1. AuCa2Pd, film with its surfaces parallel to the (010) planes, ~9 Å thick, indexed on the ordered crystal's axes: PBEsol work function Φ 3.1 eV
2. W2Mo2GeSi7 [P4mm], neutral Ge vacancy, 48-atom cell: SOGGA electronic DOS in a window of about ±0.4 eV centered on the Fermi energy 0.255 states/eV per atom
3. CsHfTe5U [Pmma, #51]: HSE06 net magnetic moment μ 0.2 Bohr magnetons per atom
4. γ-CMo, Co_Mo, on 1 of 18 sublattice sites: r2SCAN+rVV10 ΔE_sub 2.8 eV
5. (11-20) AuIn2Ni surface [P-3m1, #164], 6.2 Å thick layer: HISS calculated VBM–CBM gap 0.0 eV
6. Al3GaP2Sb2 [Cm, #8], Ge_Sb (site 2 of 2), on 1 of 12 sublattice sites: PBEsol ΔE_sub 0.5 eV
7. AgCu8NiPt2 [P2/m, #10], neutral Cu_Pt, 24-atom host supercell, chemical potentials taken from the elemental phases: BEEF-vdW (remark: doubtful: it includes the strain energy of another functional's geometry) E_f 0.1 eV
8. BaY2Ag3, (110) film, about 8 Å thick (on the ordered crystal's own axes): HSE06 work function Φ 2.8 eV
9. Hf5InRu4 [P4/mmm, #123]: PET-OMat-S (machine-learned potential) bulk modulus B 143 GPa
10. La2Ni2PSb [P-6m2, #187]: r²SCAN electronic DOS in a window of about ±0.4 eV centered on the Fermi energy 0.517 states/eV per atom
11. Cs2AuMnBr6 [I4/mmm], (100) surface, 11.6 Å film: PBEsol conduction band minimum below the vacuum level 5.1 eV
12. AsSn [R3m, #160], isolated sheet, 2 layers thick: PBEsol+D3 conduction band minimum below the vacuum level 4.4 eV
13. hexagonal K3Bi [P63/mmc]: r²SCAN unit cell dimension a 6.174 Å, lattice constant c 10.95 Å [measured: a = 6.178, c = 10.933 Å (LT, Na3As type, phase stable below 673 K)]
14. (001) BaSe3 surface [Cmcm, #63], 11.7 Å thick layer: vdW-DF3-opt1 VBM depth below vacuum 4.7 eV
15. Na6OTe2 [P-3m1, #164]: PBEsol ΔHf -1.0 eV atom⁻¹
16. MgSnFeF6 [C2], (100) surface, 10.5 Å film: HSE12s net magnetic moment μ 0.4 Bohr magnetons per atom